Computed values

We ran rev-vdW-DF2 on AlH2(hexafluoroacetylacetonate) adsorbed on Cu(111) (hfac: hexafluoroacetylacetonate) (remark: a bond is so stretched that an adsorbate may be little more than its pieces) and found that its minimum bond length from adsorbed-species aluminum to surface copper is 2.39 Å, its minimum bond length from adsorbed-species hydrogen to surface copper is 1.69 Å, its intramolecular Al–H bond length of the adsorbed species is 1.71 Å, its d_max(Al-O) within the adsorbate is 1.82 Å, its intramolecular O–C bond length of the adsorbed species is 1.30 Å and its r_max(C–C), adsorbate-internal bonds is 1.52 Å.